Calculated properties

## DyPaO₄ in I4₁/amd, ion: Cu, by: interstitial, directions: 1
a search for hops corrected in HSE06 (with a learned potential, which alone relaxed some or all structures) results
migration barrier for interstitial Cu along the easiest path, by HSE06: 2.16 eV

## Sr₂BiTaO₆ (100) surface in P2₁/c, against: Si
band alignment (HSE06, as a correction to r2SCAN+rVV10) results
remark: about 0.6 eV less on a face of like energy
barrier for holes from silicon by HSE06 at the most stable face: -0.64 eV
limiting barrier from silicon by HSE06: -0.64 eV